Calculations on the reaction Cl* + H* → HCl(g) (recombinative desorption) at an adatom and the nearest rest atom (N-H and In-Cl) on otherwise H-terminated InN(0001)-(2×2) with N adatoms (surface supercell of 1.30 nm²) with rev-vdW-DF2//r²SCAN+rVV10 (remark: r2SCAN+rVV10 missed its lab check on barriers; a structure isn't fully relaxed; no saddle was found) yield a barrier height of 3.86 eV.

With rev-vdW-DF2//r²SCAN+rVV10, we obtain for the etch step (*Si)(*SiH)2Si• + CF3I(g) → (*Si)(*SiH)2SiI + CF3(g) (the dangling bond taking I from CF3I) on H-Si(110) surface with each top Si atom singly terminated (in-plane cell area of 1.25 nm²) (remark: r2SCAN+rVV10 missed its lab check on barriers; a barrierless path may exist; semilocal DFT tends to lower or remove radicals' barriers; the saddle may be that of another motion) an Ea (from the adsorbed state) of 0.02 eV, a barrier height relative to the separated reactants of -0.26 eV, a reverse barrier from the adsorbed products of 0.40 eV and an overall energy barrier (largest increase from any state to a subsequent one, including desorption) of 0.17 eV.

With r²SCAN+rVV10, we obtain for the reaction O-Si(OMe)3* + H2O → O-Si(OH)(OMe)2* + MeOH (co-reactant's ligand exchange; following O-H* + Si(OMe)4 → O-Si(OMe)3* + MeOH; the grafted Si is bonded to one O of the surface) on OH-terminated amorphous SiO2 (4.1 OH/nm²) (surface supercell of 1.45 nm²) (remark: this method missed its lab check on barriers; a higher saddle may lie on the way; one patch of a glass that a learned potential made) an Ea from the adsorbed state of 0.98 eV, a transition state energy with respect to the isolated reactants of 0.46 eV and a reverse barrier from the adsorbed products of 0.60 eV.

With HSE06-D3(BJ)//r²SCAN+rVV10, we obtain for the ligand transfer O* + MoF6 → O-MoF5* + F*, which hands F to a top Mg atom (originally bonded to 5 O) on bare MgO(100) (1.41 nm² cell) (remark: not checked against measurements; a higher saddle may lie on the way; a lower path may exist; the path was followed in a higher electronic state) an Ea from the adsorbed state of 1.63 eV and a TS energy relative to separated reactants of -0.72 eV.

With r²SCAN+rVV10, we obtain for the reaction Ga(C2H5)2* → GaC2H5* + H* + C2H4(g) (β-hydride elimination; the group's β H atom goes to a surface Ge atom that is three or more bonds from its site) at the two atoms of one dimer (Ge-Ga(C2H5)2 and Ge-H) on otherwise bare Si(001) 2×1 surface whose outermost layer is Ge (simulation cell of area 2.36 nm²) (remark: not checked against measurements; the surface rearranged as it relaxed) an activation energy Ea of 0.75 eV and a reverse barrier from the adsorbed products of 0.64 eV.

Calculations on the etch step (*N)2(*NH)SiF + HF(g) → (*N)2SiF2···*NH2 (HF adding across the Si-N back bond (to *NH), with a neighbouring group of the surface as the proton's relay) on beta-Si3N4 (0001) surface bearing 6.0 NH2 and 6.0 NH per nm² (cell area 1.50 nm²) with rev-vdW-DF2//r²SCAN+rVV10 (remark: r2SCAN+rVV10 missed its lab check on barriers; a higher saddle may lie on the way; other bonds change too) yield an Ea from the adsorbed state of 1.32 eV and a TS energy relative to separated reactants of 0.58 eV.

Calculations on the etch step (*Ge)2(*GeH)Ge(SH) + HCl(g) → (*Ge)2(*GeH)GeCl + H2S(g) (HCl replacing SH) on dimerized Ge(100)-(2×1) with one SH at the same end of every dimer in the row and one H at the opposite end (at the Ge initially bonded to S at 2.27 Å and to Ge at 2.45, 2.46 and 2.51 Å, breaking its 2.27 Å bond, 1.28 nm² cell) with r²SCAN+rVV10 (remark: this method missed its lab check on barriers) yield an Ea (from the adsorbed state) of 0.81 eV, a barrier height relative to the separated reactants of 0.42 eV and a reverse barrier from the adsorbed products of 0.81 eV.

With r²SCAN+rVV10, we obtain for the reaction O-GaCl2* + H2O → O-GaCl(OH)* + HCl (co-reactant's ligand exchange; following O-H* + GaCl3 → O-GaCl2* + HCl; the grafted Ga is bonded to one O and two OH of the surface) on hydroxylated β-Ga2O3(010), with 5.8 terminal OH and 5.8 bridging OH per nm² (1.37 nm² cell) (remark: this method missed its lab check on barriers; the barrier may be largely the molecule's release from another site; the saddle may be that of another motion) an Ea from the adsorbed state of 1.27 eV, a transition state energy with respect to the isolated reactants of 0.32 eV and a reverse barrier from the adsorbed products of 0.54 eV.

Calculations on the etch step *In + *OH + HF(g) → *In-F + H2O(g) (HF turning OH into H2O; once the site has reacted with 1 HF) on pristine (111) facet of bixbyite-phase In2O3 (in-plane cell area of 1.78 nm²) with r²SCAN+rVV10 (remark: not checked against measurements; the barrier may be largely the molecule's release from another site) yield an Ea (from the adsorbed state) of 1.17 eV, a barrier height relative to the separated reactants of -0.03 eV and a reverse barrier from the adsorbed products of 0.55 eV.

With r²SCAN+rVV10, we obtain for the etch step *GaBr + HBr(g) → *GaBr-Br + H (on 1 N), where Br is shared with Ga (HBr splitting its H-Br bond; once the site has reacted with 1 HBr) on bare GaN(10-10) slab (in-plane cell area of 0.99 nm²) (remark: not checked against measurements; a barrierless path may exist; the molecule first splits at other atoms; the saddle may be that of another motion) an Ea from an intermediate of 0.38 eV and a barrier height relative to the separated reactants of -0.64 eV.

With ωB97M-V//r²SCAN+rVV10, we obtain for the reaction AsH3(g) → AsH2* + H* (dissociative adsorption; AsH2 goes to the Ga atom and H to the As atom) at two bonded surface atoms (bare Ga and bare As) on (2×2) reconstruction of clean GaAs(111)A (surface supercell of 1.66 nm²) (remark: r2SCAN+rVV10 missed its lab check on barriers) an Ea from the adsorbed state of 1.37 eV, a transition state energy with respect to the isolated reactants of 0.98 eV, a reverse activation energy of 1.45 eV and an overall kinetic barrier (largest cumulative energy climb between any state and a later one) of 1.37 eV.

With ωB97M-V//r²SCAN+rVV10, we obtain for the ligand transfer F* + AlH(CH3)2 → H* + AlF(CH3)2, which hands H to a top Al atom (originally bonded to 6 F) on α-AlF3(01-12) at its sixfold site (1.92 nm² cell) (remark: r2SCAN+rVV10 missed its lab check on barriers; a higher saddle may lie on the way; a lower path may exist) an ETS − EIS of 1.07 eV, a TS energy relative to separated reactants of -0.68 eV, a reverse barrier from the adsorbed products of 2.14 eV and an overall barrier including desorption (largest rise from any state to a later one) of 2.81 eV.

Calculations on the reaction O-H* + O-Ti(NEtMe)3* → (O)2Ti(NEtMe)2* + HNEtMe (later ligand exchange; following O-H* + Ti(NEtMe)4 → O-Ti(NEtMe)3* + HNEtMe; the grafted Ti is bonded to one O of the surface) on hydroxylated anatase TiO2(001), with 4.7 terminal OH per nm² (1.28 nm² cell) with rev-vdW-DF2//r²SCAN+rVV10 (remark: r2SCAN+rVV10 missed its lab check on barriers; may be largely strain; the forward barrier counts from a state in which a bond has already changed; the starting surface has a lower form) yield an Ea from an intermediate of 0.15 eV, a ΔE‡_rev (referenced to an intermediate) of 0.29 eV and an overall energy barrier including desorption (largest rise from any state to a later one) of 0.27 eV.

Calculations on the reaction SiMe3(NHSiMe3) → SiMe3* + NHSiMe3* (dissociative adsorption) on bare m-HfO2(-111) (simulation cell of area 1.31 nm²) with RPBE//r²SCAN+rVV10 (remark: r2SCAN+rVV10 missed its lab check on barriers) yield an activation energy Ea measured from the adsorbed state of 0.79 eV, an ETS relative to the separated reactants of 1.71 eV, a reverse activation energy of 1.46 eV and an overall kinetic barrier (largest E_later − E_earlier over all pairs of states) of 1.71 eV.

With RPBE//r²SCAN+rVV10, we obtain for the reaction NH3(g) → NH2* + H* (dissociative adsorption; NH2 goes to the In atom and H to the P atom) at two bonded surface atoms (bare In and bare P) on clean (110)-oriented InP surface (simulation cell of area 1.47 nm²) (remark: r2SCAN+rVV10 missed its lab check on barriers) an activation energy Ea measured from the adsorbed state of 1.93 eV, an ETS relative to the separated reactants of 1.22 eV and a reverse activation energy of 0.23 eV.

Calculations on the ligand transfer F* + SiCl2(CH3)2 → Cl* + SiFCl(CH3)2, which hands Cl to a top Zr atom (originally bonded to 6 F) on β-ZrF4(-111) (1.80 nm² cell) with rev-vdW-DF2//r²SCAN+rVV10 (remark: r2SCAN+rVV10 missed its lab check on barriers; the barrier may be largely the molecule's release from another site) yield an Ea from the adsorbed state of 0.96 eV, a TS energy relative to separated reactants of 0.44 eV, a reverse barrier from the adsorbed products of 0.94 eV and an overall barrier including desorption (largest rise from any state to a later one) of 0.96 eV.